Formula & Space group & Case & Functional & Remark & Result & observed \\
\hline
Pd2Ag5 & C2/c & (001) surface, 11.0 Å film & DFT-r2SCAN & - & avg. NN distance r$_{NN}$ 2.781 angstrom; separation of the film's two opposite outermost atomic planes 10.34 angstrom; minimum nearest-neighbour distance 2.721 angstrom & - \\
Mg$_2$Pb$_4$S$_5$Se & Pmm2, no. 25 & $\mathrm{Te_{S}}$ center (site 3 of 5), 1 in 20 & DFT-r2SCAN & - & a 4.020 angstrom; b 5.899 angstrom; cell length c 12.46 angstrom; average of the 6 shortest interatomic distances from the doping site 3.046 angstrom; relative change in volume per atom 1.236 % & - \\
Sc$_8$Te$_3$S$_5$Se$_2$ & P1, no. 1 & - & MACE-MPA-0 (machine-learned potential) & - & formation energy per atom -1.64 eV per atom & - \\
Hf$_2$ZrIrAu$_2$Al$_3$ & Amm2, no. 38 & neutral $\mathrm{Hf_{Al}}$ center (site 2 of 2), 36-atom cell & r2SCAN+SOC & - & density of states within about 0.4 eV of the Fermi energy 0.448 states/eV per atom & - \\
Ir$_7$Rh$_3$ & C2/m, no. 12 & - & OFR2 & - & density of states within about 0.2 eV of the Fermi energy 1.033 states/eV per atom & - \\
Sn3As2S6 & P-3 & (10-11) surface, 4.4 Å film & DFT-HSE06 & - & theoretical energy band gap 1.14 eV & - \\
Ti4Pd4Zn & I4/mmm & (001) surface, 3.8 Å film & r2SCAN+SOC & - & E$_{vac}$ − E$_F$ 3.92 eV & - \\
ScTiIrCo & F-43m & neutral Sc-on-Ir antisite, 32-atom cell & PBEsol+DMFT & - & maximum long-time d-shell magnetic moment in the paramagnetic phase 0.626 μ_B; largest instantaneous d-electron local moment 1.611 μ_B & - \\
AsOF & Cc, no. 9 & $\mathrm{Si_{As}}$ center, 1 in 12 & r2SCAN+rVV10 & - & a 4.539 angstrom; b 9.204 angstrom; cell length c 4.580 angstrom; average of the 3 shortest interatomic distances from the doping site 1.631 angstrom; relative change in volume per atom 0.394 % & - \\
Y$_2$Pt$_3$CuGe$_4$ & P$\bar{4}$m2, no. 115 & neutral $\mathrm{Y_{Pt}}$ center (5-fold site), 30-atom cell & BEEF-vdW & - & density of states within about 0.4 eV of the Fermi energy 0.406 states/eV per atom & - \\
MgPb$_2$SSe$_2$ & Imm2, no. 44 & (010)-oriented surface, 5.9 Å film & HISS & - & theoretical minimum vertical band gap 2.452 eV & - \\
cubic Laves phase NbCo$_2$ & - & $\mathrm{Ir_{Nb}}$ center, 1 in 8 & SevenNet-l3i5 (machine-learned potential) & - & substitution energy -0.49 eV & - \\
WMo3S6Te2 & P3m1 & - & DFT-HSE06 & - & theoretical largest spacing between adjacent energy levels near the Fermi level 0.858 eV; theoretical ε(lowest unoccupied) − ε(highest occupied) 0.858 eV & - \\
Pd$_4$AuZn$_5$ & P4/mmm, no. 123 & (110)-oriented surface, 6.1 Å film & DFT-HSE06 & doubtful: it includes the strain energy of another functional's geometry & surface formation energy 1.21 J/m^2 & - \\
Ag$_2$InAsSe$_4$ & Aem2, no. 39 & - & DFT-HSE06 & - & CBM effective mass 0.55 m0 & - \\
Sc$_3$GeN & P4/mbm, no. 127 & - & DFT-HSE06 & doubtful: it includes the strain energy of another functional's geometry & formation energy per atom -1.25 eV per atom & - \\
AgSn$_5$ & Fmmm, no. 69 & neutral $\mathrm{V_{Sn}}$ center (site 2 of 3), 24-atom cell, Sn-rich & rev-vdW-DF2 & doubtful: it includes the strain energy of another functional's geometry & defect formation enthalpy ΔH$_f$ 0.22 eV & - \\
TiNb$_2$As & I$\bar{4}$, no. 82 & (110)-oriented surface, 14.4 Å film & optPBE-vdW & - & E$_{vac}$ − E$_F$ 3.74 eV & - \\
Cd4S3Se & C2/m & - & DFT-PBEsol & - & density of states within about 0.2 eV of the Fermi energy 0.145 states/eV per atom & - \\
zircon-type LuVO$_4$ & - & $\mathrm{Ge_{V}}$ center, 1 in 6 & DFT-HSE06 & - & theoretical largest spacing between adjacent energy levels near the Fermi level 3.880 eV; theoretical ε(lowest unoccupied) − ε(highest occupied) 0.649 eV; total magnetic moment per cell 1 μ_B; largest atomic spin magnetic moment 0.207 μ_B & undoped LuVO4 (I41/amd): band gap = 3.8 eV (single crystal) \\
Sc$_6$As$_2$Se$_3$S & C2, no. 5 & - & AM05 & doubtful: it includes the strain energy of another functional's geometry & formation energy referenced to the Immm phases of Sc$_3$AsSe$_2$ and Sc$_3$AsS$_2$ 0.449 meV per atom & - \\
Au$_4$AgSn & C2/m, no. 12 & (010)-oriented surface, 13.2 Å film & r2SCAN+SOC & doubtful & density of states within about 0.2 eV of the Fermi energy 0.242 states/eV per atom & - \\
ThZr$_2$O$_6$ & C2/m, no. 12 & - & DFT-PBEsol & - & static dielectric constant 18.0 & - \\
RhPdNiAl & F$\bar{4}$3m, no. 216 & - & PBEsol+DMFT & - & maximum long-time d-shell magnetic moment in the paramagnetic phase 0.736 μ_B; largest instantaneous d-electron local moment 1.135 μ_B & - \\